r2SCAN predicts that Pb2Sn2SeS3 [No. 42] (remark: doubtful: the cell and its end members may not have kept one structure) has an energy of mixing from PbSnS2 and PbSnSe2 in the Pmm2 structure of 3.450 meV/atom.